With revPBE+D3(BJ), we obtain for a 2D form of Li1 Sb1 Se1 Te1 an ionization potential (IP) of 3.82 eV.
With r2SCAN, we obtain for a 2D form of Sb1 Sc1 Se1 Te2 (remark: doubtful) an ionization potential (IP) of 5.32 eV.
Calculations on a 2D form of Ga2 S1 Se1 (isotropic in-plane strain of +2%) with PBE+D3(BJ) (remark: doubtful) yield an ionization potential (IP) of 6.10 eV.
With LDA, we obtain for a 2D form of molybdenum(VI) sulfide (MoS₃) (isotropic in-plane strain of +1%) an ionization potential (IP) of 6.28 eV.
With PBE, we obtain for a 2D form of As1 S1 Sb1 Te2 (isotropic in-plane strain of +3.2%) (remark: doubtful) an ionization potential (IP) of 6.03 eV.
Calculations on a 2D form of Mo2 S3 Se1 (uniaxial Δa/a0 = +1.6%, with a the shortest lattice vector) with PBE yield an ionization potential (IP) of 5.66 eV.
With revPBE, we obtain for a 2D form of Mo2 S6 W1 (isotropic in-plane strain of +2.4%) an ionization potential (IP) of 5.65 eV.
With PBE, we obtain for a 2D form of Mo1 S2 Se2 W1 (uniaxial Δa/a0 = +1.6%, with a the shortest lattice vector) an ionization potential (IP) of 5.50 eV.
With r²SCAN+SOC, we obtain for a 2D form of S3 Se1 Zr2 an ionization potential (IP) of 6.43 eV.
With PBEsol, we obtain for a 2D form of stannous sulfide (SnS) an ionization potential (IP) of 4.47 eV.
With PBEsol, we obtain for a 2D form of Bi2 In1 Sb1 Te6 (isotropic in-plane strain of +0.5%) (remark: doubtful) an ionization potential (IP) of 5.22 eV.
With PBE0@PBE, we obtain for a 2D form of molybdenum(IV) sulfide (MoS₂) an ionization potential (IP) of 6.46 eV.
Calculations on a sheet of BiSbSe3 with PBEsol (remark: doubtful) yield an ionization potential (IP) of 5.68 eV.
With PBEsol, we obtain for a 2D form of tin(II) oxide (SnO) an ionization potential (IP) of 5.46 eV.
Calculations on a 2D form of S1 Se3 Zr2 with PBE yield an ionization potential (IP) of 6.36 eV.
With HSE06, we obtain for a 2D form of Hf1 S1 Se3 Sn1 (isotropic in-plane strain of +1.5%) an ionization potential (IP) of 6.38 eV.
Calculations on a 2D form of Nb1 Re1 S3 Se1 with LDA (remark: doubtful) yield an ionization potential (IP) of 5.95 eV.
Calculations on a 2D form of S3 Sb4 Te3 (isotropic in-plane strain of +2%) with PBE+D3(BJ) (remark: doubtful) yield an ionization potential (IP) of 6.00 eV.
With r2SCAN, we obtain for a 2D form of Pt1 S4 Sn1 (uniaxial Δa/a0 = +1%, with a the shortest lattice vector) an ionization potential (IP) of 6.45 eV.
With PBEsol, we obtain for a 2D form of gallium monosulfide (GaS) an ionization potential (IP) of 6.32 eV.
With rSCAN, we obtain for a 2D form of Cr1 Mo1 O6 (isotropic in-plane strain of +0.5%) (remark: doubtful) an ionization potential (IP) of 9.14 eV.
With r2SCAN, we obtain for a 2D form of S2 Se2 Ti1 Zr1 an ionization potential (IP) of 5.89 eV.
Calculations on a 2D form of S1 Se1 W1 (isotropic in-plane strain of +1.6%) with HSE06@PBE (remark: doubtful) yield an ionization potential (IP) of 5.23 eV.
Calculations on a sheet of Hf3S4Se2 (-1% uniaxial strain in its plane, at right angles to a shortest lattice vector) with PBE yield an ionization potential (IP) of 5.95 eV.